Q: What does GGA-PBEsol give for a F-on-N substitution (F$_{\mathrm{N}}$) in Ti$_{2}$AlN in P6$_{3}$/mmc, no. 194 (1 in 8)?
A: The density of states within about 0.4 eV of the Fermi level is 0.465 states/eV per atom.

Task: estimate the HSE result for K$_{2}$LiScCl$_{6}$ in I4/m, no. 87.
Answer: lattice constant a 7.002 Å, lattice constant c 10.29 Å, density 2.256 g/cm³, mean distance to the nearest neighbour 2.647 Å and shortest distance between two atoms 2.485 Å

Q: What does r2SCAN+rVV10 give for CsLi$_{2}$BiBr$_{6}$ in R-3, no. 148?
A: The volume is 36.1 Å³ per atom.

Task: estimate the HISS result for a neutral vacant Ta site (Va$_{\mathrm{Ta}}$) in Ta$_{3}$W$_{2}$Mo$_{3}$ in R-3m, no. 166 (32-atom cell).
Answer: density of states within about 0.4 eV of the Fermi level 0.503 states/eV per atom

Task: estimate the DSH result for an Al-on-Sc substitution (Al$_{\mathrm{Sc}}$) in ScSi$_{2}$TaO$_{8}$ in I-4, no. 82 (1 in 4).
Answer: computed widest gap near the Fermi level 6.485 eV and computed gap between filled and empty levels 6.485 eV

Task: estimate the r²SCAN result for HfPt$_{6}$Ga in P4/mmm, no. 123.
Answer: lattice constant a 3.971 Å and lattice constant c 7.877 Å

Task: estimate the N12 result for KIBr2 in R-3m (remark: doubtful: it includes the strain energy of another functional's geometry).
Answer: formation energy -0.93 eV per atom

Task: estimate the rev-vdW-DF2 result for SrPd$_{3}$Si in C2/m, no. 12.
Answer: density of states within about 0.4 eV of the Fermi level 0.404 states/eV per atom

Task: estimate the PET-OMAD-S (machine-learned potential) result for TiSTe in R-3m, no. 166 (remark: doubtful: it includes the strain energy of another functional's geometry).
Answer: formation energy -1.05 eV per atom

Task: estimate the HSE result for a neutral vacant Ba site (Va$_{\mathrm{Ba}}$) in Ba$_{2}$CrNbO$_{6}$ in Fm-3m, no. 225 (40-atom cell) (remark: not the ground state).
Answer: computed widest gap near the Fermi level 1.975 eV, computed gap between filled and empty levels 0.000 eV, net spin moment of the cell 10 μB and largest spin moment on one atom 2.524 μB

Task: estimate the HSE12 result for La$_{5}$Pb$_{2}$O$_{12}$ in C2/m, no. 12.
Answer: computed band gap 0.00 eV

Task: estimate the PET-OMat-S (machine-learned potential) result for CdHg$_{4}$Se$_{4}$Te in I-4m2, no. 119 (remark: without LO-TO splitting).
Answer: highest zone-center phonon frequency 162 cm⁻¹

Task: estimate the r²SCAN result for Ni$_{3}$Cu$_{3}$Al$_{2}$ in P3m1, no. 156.
Answer: formation energy -0.05 eV per atom

Q: What does r2SCAN+D3(BJ)-ATM give for Hf$_{2}$PdCu$_{2}$ in P4/mbm, no. 127?
A: The volume is 16.1 Å³ per atom.

Task: estimate the GGA-PBEsol result for a (10-10) film of SrLaIn (about 10 Å thick).
Answer: lattice constant a 5.622 Å, lattice constant b 7.221 Å, mean distance to the nearest neighbour 3.273 Å and height between the outermost atoms 8.143 Å

Q: What does HSE give for an isolated sheet of gamma-PdCl$_{2}$ in P2$_{1}$/c, no. 14 (2 layers)?
A: The mean electron effective mass is 0.84 electron masses.

Q: What does r²SCAN give for the (11-20) surface of ScInAl2N4 in P3m1 (8.3 Å film)?
A: The electron affinity is 3.07 eV.

Task: estimate the LDA result for an Ag-on-Cu substitution (Ag$_{\mathrm{Cu}}$) in HfCu$_{2}$ in P6/mmm, no. 191 (1 in 24).
Answer: density of states within about 0.4 eV of the Fermi level 0.541 states/eV per atom

Q: What does GGA-PBEsol give for a slab cut parallel to the (010) plane of GaAl$_{2}$N$_{3}$ (about 14 Å thick ({110} on the underlying cubic axes), with In for the outermost Al)?
A: The ionization potential is 5.34 eV.

Task: estimate the r²SCAN result for a neutral C interstitial defect (C$_{\mathrm{i}}$) in Ca$_{6}$Pd$_{2}$Ge in P31m, no. 157 (27-atom cell, from the pure elements) (remark: doubtful: it includes the strain energy of another functional's geometry).
Answer: formation energy 0.62 eV

Task: estimate the HSE12s result for the (1 0 1) facet of Sr$_{4}$Ag in I4/m, no. 87 (11.2 Å film).
Answer: work function 2.47 eV

Q: What does N12 give for Cd4HgO5 in I4/m?
A: The density of states within about 0.2 eV of the Fermi level is 0.170 states/eV per atom.

Q: What does PET-OMat-S (machine-learned potential) give for a neutral Co-on-Rh antisite in Mn4RhCo3 in I4/mmm (32-atom cell, from the pure elements)?
A: The formation energy is 0.16 eV.

Task: estimate the r²SCAN result for the (3 1 1) facet of L12 AuCu$_{3}$ (4.5 Å film).
Answer: mean distance to the nearest neighbour 2.486 Å, distance between the film's outermost nuclei 3.531 Å and shortest distance between two atoms 2.439 Å

Q: What does GGA-PBEsol give for the (110) surface of Hf4ZrCo5 in P4/mmm (8.8 Å film)?
A: The computed band gap is 0.00 eV.

Task: estimate the WC result for RhPd2Cu9 in P4/mmm.
Answer: density of states within about 0.4 eV of the Fermi level 0.583 states/eV per atom

Task: estimate the r2SCAN+rVV10 result for a neutral Cu vacancy in Sr3Rh2Cu in R-3c (24-atom cell).
Answer: density of states within about 0.4 eV of the Fermi level 0.606 states/eV per atom

Q: What does GGA-PBEsol give for a slab cut parallel to the (11-20) plane of Ti$_{2}$GaN (about 9 Å thick (on the ordered crystal's own axes))?
A: The computed band gap is 0.00 eV.

Q: What does rev-vdW-DF2 give for TiMo$_{2}$NbTe$_{3}$Se$_{5}$ in Pm, no. 6?
A: The volume is 22.9 Å³ per atom.

Task: estimate the HSE result for the (0 1 0) facet of monoclinic Pt$_{3}$Si (3.9 Å film) (remark: doubtful: it includes the strain energy of another functional's geometry).
Answer: surface energy 1.78 J/m²

Q: What does LDA give for MnNiSn in F-43m, no. 216?
A: The density of states within about 0.4 eV of the Fermi level is 0.628 states/eV per atom, the spin polarisation near the Fermi level is 0.58 % and the largest spin moment on one atom is 3.587 μB.

Task: estimate the GGA-PBEsol result for Be$_{2}$SnSiAs$_{4}$ in I-4, no. 82.
Answer: formation energy -0.17 eV per atom